DFT results

Calculations on Mo3Pd2N (space group P4132) with r2SCAN+D3(BJ) yield a ΔH_f of -0.3 eV atom⁻¹.
Calculations on Li replacing Cu (Li(Cu)) in cubic CuPdYLa (space group F-43m) (on 1 of 8 sublattice sites) with r²SCAN yield a DOS within ~0.4 eV of E_F of 0.699 states/eV per atom.
With rev-vdW-DF2, we obtain for a neutral H interstitial (H(i)) in trigonal NbZrTe4 (space group P-3m1) (24-atom supercell) a DOS within ~0.4 eV of E_F of 0.474 states/eV per atom.
Calculations on MgAu2Zn (space group Immm) with SevenNet-0 (machine-learned potential) yield an atomic volume of 17 Å³ per atom.
With GGA-PBEsol, we obtain for Cd replacing In (Cd(In)) (site 2 of 4) in monoclinic AlGaIn4Sb6 (space group C2) (on 1 of 12 sublattice sites) a substitutional energy of 0.1 eV.
With HSE, we obtain for Nb replacing W (Nb(W)) (15-fold site) in orthorhombic CoW3B3 (space group Cmcm) (on 1 of 18 sublattice sites) a DOS within ~0.4 eV of E_F of 0.322 states/eV per atom.
Calculations on Ta2NbVO10 (space group P-4m2) with TM yield a ΔH_f of -2.6 eV atom⁻¹.
Calculations on Bi substituting for Ge in GeSi4C4Sn (space group Cm) (1 in 5) with r²SCAN yield a substitutional energy of 2.0 eV.
Calculations on the (11-20) surface of Sc4SnC2Se (space group P-6m2) (6.8 Å film) with r²SCAN yield a work function of 2.8 eV.
With GGA-PBEsol, we obtain for hexagonal NiCeAs (space group P-6m2) a unit-cell parameter a of 4.060 Å and a lattice parameter c of 3.877 Å.
Calculations on a neutral Fe vacancy in ScFe2CP (space group Cmcm) (30-atom cell, from the pure elements) with PET-OMat-S (machine-learned potential) yield an energy of formation of 2.4 eV.
Calculations on Au replacing Zn (Au(Zn)) in trigonal ordered Mg0.25Hg0.5Zn0.25Te (space group P3m1) (on 1 of 4 sublattice sites) with r²SCAN yield a unit-cell parameter a of 4.525 Å, a lattice parameter c of 15.02 Å, an average of the 4 shortest interatomic distances from the doping site of 2.746 Å and a relative change in volume per atom of -0.062 %.